TM run on yttrium tetraboride in P4/mbm, no. 127, (101) face, 5.2 Å thick film finished: density of states within about 0.2 eV of the Fermi level = 0.294 states/eV per atom
DFT-LDA run on AgInSeTe in R3m, no. 160, (11-20) face, 8.9 Å thick film finished: electron affinity = 4.97 eV
BEEF-vdW run on PdNiAuIn2 in P3m1, no. 156, point defect Ni_Pd^{0} (next to 4 Au, 4 In and 3 Pd), simulation box of 30 atoms finished: density of states within about 0.4 eV of the Fermi level = 0.474 states/eV per atom
hybrid DFT (HSE06) run on WRuCuNi in Pmmm, no. 47 finished: bulk modulus = 262 GPa
DFT (r2SCAN) run on CoAgAl3 in P3m1, no. 156, point defect Ga_Al (8-fold site), substituted fraction x = 1/18 finished: substitution energy = 0.26 eV
DFT (r2SCAN) run on purple plague (AuAl2) in Fm-3m, Rh substituting for Al, 1 in 32 (remark: doubtful) finished: substitution energy = 0.96 eV
hybrid DFT (HSE06) run on Zr4PdAu in P4/mmm, no. 123, (110) face, 7.0 Å thick film finished: work function = 3.68 eV
DFT (PBEsol) run on HfMoN2 in Pnma, no. 62, (010) face, 6.0 Å thick film finished: work function = 3.92 eV
hybrid DFT (HSE06) run on BaPtAuBi2, (100) film, about 10 Å thick (on the ordered crystal's own axes), with P for the outermost Bi finished: calculated band gap = 0.00 eV
DFT (PBEsol) run on Hf2W2C3Si in P63/mmc, no. 194 finished: elastic constant C33 = 394.9 GPa, elastic constant C44 = 180.5 GPa, Poisson's ratio (Hill average) = 0.250
DFT-LDA run on Mg3ZnSe4 in I-42m, no. 121 finished: volume = 24.5 Å³ per atom
rev-vdW-DF2 run on W7Mo in P-4m2, no. 115 finished: density of states within about 0.4 eV of the Fermi level = 0.468 states/eV per atom
mTASK run on BaAlSnH in P3m1, no. 156, (11-20) face, 6.9 Å thick film finished: calculated band gap = 0.83 eV
hybrid DFT (HSE06) run on Ta11Nb in C2/m, no. 12 finished: density of states within about 0.4 eV of the Fermi level = 1.107 states/eV per atom
hybrid DFT (HSE06) run on Pb4CdTe5 in C2/m, no. 12, (100) face, 3.9 Å thick film finished: electron affinity = 4.26 eV
hybrid DFT (HSE06) run on BaPd2InAl in P4/nmm (remark: doubtful: it includes the strain energy of another functional's geometry) finished: formation energy = -0.78 eV per atom